DFT results

According to HSE06 hybrid DFT, TiIrO4 [P-421m] (remark: doubtful: it includes the strain energy of another functional's geometry) has an E − E(I41md ordering) of -8.843 meV atom⁻¹. At the r2SCAN+SOC level, GeSnC [Imma] (remark: doubtful: it includes the strain energy of another functional's geometry) shows an E − E(I41md ordering) of -194.3 meV atom⁻¹.